First-principles data

amorphous HfO2 surface at a coverage of 6.7 OH per nm², C atom (bonded to 3 H and B; one of 3 alike) of intact adsorbed BMe3, surface coverage 0.84 nm⁻² by r2SCAN+rVV10 (remark: one small patch, and a learned potential made the glass) -> d(C–H) 1.10 Å, d(C–B) 1.62 Å, z − z(top heavy atom of the adsorbate-free surface) 0.6 Å
hydroxyl-terminated wurtzite ZnO(0001) with bridging OH at a surface density of 5.6 nm⁻², C atom (in C4H10Al; bonded to 2 H, C and Al; C-C 1.54 Å, C-Al 2.07 Å) of reacted AlEt3 (split into C4H10Al (on O) and C2H5 (on Zn)), surface coverage 0.92 nm⁻² by r2SCAN+rVV10 (remark: the slab has an unscreened polarization field; other products may be lower) -> d(C–H) 1.10 Å, z − z(top heavy atom of the adsorbate-free surface) 1.1 Å